First-principles data

We ran DFT (r2SCAN) on a Ga atom (bonded to 4 O; 3.87 Å from the defect) at an O vacancy holding one H (charge +1; as H on metal; the missing O was bonded to 1 In and 3 Ga; nearest metals Ga at 2.0 Å, Ga at 2.3 Å, Ga at 2.4 Å, In at 2.5 Å and Ga at 3.7 Å) in amorphous InGaZnO4 (remark: not checked against measurements; a learned potential made the glass; without the cell's charged background, about 0.2 eV higher per unit of positive charge; with the core hole its sign may differ) and found that its Ga 1s binding energy shift in the initial-state approximation, relative to the Ga mean in the pristine film is 0.19 eV and its Ga 1s BE shift (initial state only, same atom, defective minus pristine) is 0.03 eV.